First-principles data

Compound  Case  Theory  Remark  Formation energy relative to H2(g) [eV]
atomic H adsorbed on Ru(0001) precovered with 3.8 CO per nm²  1.59 nm² cell  rev-vdW-DF2  this method missed its lab check on clean surfaces  -0.56